First-principles data

ωB97X-D3(BJ) run on homogeneous gas reaction in which WH2Cl4 and BH3 swap ligands to yield WH3Cl3 and BH2Cl finished: length of the newly formed W–H bond in the first product = 1.66 Å, first-product Mayer bond order for the newly created W–H bond = 0.89, q_Hirshfeld(W) in product 1 = 0.44 e
ωB97X-D3(BJ) run on homogeneous gas reaction in which WH3F3 and BH3 swap ligands to yield WH4F2 and BH2F finished: length of the newly formed W–H bond in the first product = 1.68 Å, first-product Mayer bond order for the newly created W–H bond = 0.91, q_Hirshfeld(W) in product 1 = 0.62 e, d(B–F) of the new bond in the second product = 1.32 Å, B-F Mayer BO (bond formed, product 2) = 1.21, Hirshfeld partial charge q(B) in the second product = 0.26 e